Computed values

surface step CH₃CH₂C(O)CHCHCCH* + O* → CH₃CHC(O)CHCHCCH* + OH* on the (110) face of molybdenum by optB88-vdW//rev-vdW-DF2 (remark: the same calculation in rev-vdW-DF2 missed its lab check; the barrier may be too low, as DFT didn't follow the whole path) → activation barrier from the separately adsorbed reactants 1.63 eV
surface step CHCHCHCHCHO* + O* → CHCHCHCHCO* + OH* on the (111) face of rhodium by rev-vdW-DF2 (remark: this method missed its lab check; a lower path, on which other bonds change too, may exist) → activation barrier from the separately adsorbed reactants 1.69 eV
reaction Ru(PhEt)* + O* → Ru(cyclo[C(CH2CH2)CHCHCHCHCH])* + OH* on Ru(10-15), PhEt: ethylbenzene by RPBE//rev-vdW-DF2 → activation barrier from the separately adsorbed reactants 1.99 eV
reaction Cu(dmap)2* + O* → Cu(CH3N(CH3)CH2C(CH3)O)(dmap)* + OH* on Cu(111), dmap: 1-dimethylamino-2-propoxide by RPBE//rev-vdW-DF2 → activation barrier from the separately adsorbed reactants 0.86 eV
H₂* + F* → HF* + H* on an Si-terminated tetragonal-phase MoSi₂(112) slab by r2SCAN+rVV10//rev-vdW-DF2 (remark: the same calculation in rev-vdW-DF2 missed its lab check) → activation barrier from the separately adsorbed reactants 1.72 eV
reaction Rh(acac)2* + H* → Rh(acac)* + Hacac* on Al/Rh-terminated RhAl(110), Hacac: acetylacetone (enol), acac: acetylacetonate by rev-vdW-DF2 (remark: this method missed its lab check; the barrier may be far too high, as the path may not begin at the reactant's lowest pose; only an estimate, as no saddle converged) → activation barrier from the separately adsorbed reactants 1.63 eV
surface step CH₃OH* + F* → CH₃O* + HF* on the (110) face of tungsten by rev-vdW-DF2 (remark: this method missed its lab check; a lower minimum lies just before the saddle) → activation barrier from the separately adsorbed reactants 0.43 eV
the reaction CH2C* + O* → CHC* + OH* on Pt(111) by rev-vdW-DF2 (remark: this method missed its lab check) → activation barrier from the separately adsorbed reactants 1.47 eV